## V_O near the SiO₂/4H-SiC interface, polar (0001) and (000-1) faces, 3.1 Å into the a-SiO₂ from interface 1, (0001) Si face of 4H-SiC in contact with SiO₂
r2SCAN results
remark: one site in one model; one charge is only metastable; the same calculation in HSE06 missed its lab check
Fermi level above the 4H-SiC VBM at which charge states +1 and 0 have equal formation energy: -0.31 eV